monoclinic ordered Ge0.375Sn0.625 (Cm)
functional: PBE
energy of formation: 0.1 eV/atom

monoclinic Al2GaInPN3 (Pm)
functional: MACE-MPA-0 (machine-learned potential)
energy of formation: -0.5 eV/atom

orthorhombic AlCuTi2 (Pmmm)
functional: PET-OMAD-S (machine-learned potential)
energy of formation: -0.2 eV/atom

Ga2AlPAs2 (P3m1)
functional: PET-OMAD-S (machine-learned potential)
energy of formation: -0.4 eV/atom

monoclinic AlIn5N2Sb4 (Pm)
functional: PET-OMAD-S (machine-learned potential)
energy of formation: 0.1 eV/atom

monoclinic cesium tetrachlorozincate (P21/m)
functional: PET-OMat-S (machine-learned potential)
energy of formation: -1.9 eV/atom
expt.: Cs2ZnCl4 (Pnma): formation enthalpy = -1340.5 kJ/mol (298.2 K, solution calorimetry)

LaCu3Pt2 (P6/mmm)
functional: r²SCAN
energy of formation: -0.6 eV/atom

Ru2RhAl3 (P-3m1)
functional: rVV10
energy of formation: -0.8 eV/atom

triclinic V2NbTaO8 (P-1)
functional: PBE
energy of formation: -2.6 eV/atom

monoclinic Cd3Se2S (Cc)
functional: PBEsol
energy of formation: -0.6 eV/atom

Hf2SnSe6, 2D sheet
functional: PBEsol
energy of formation: -1.0 eV/atom

orthorhombic Sr2BaNa3P3 (Amm2)
functional: PBEsol
energy of formation: -0.8 eV/atom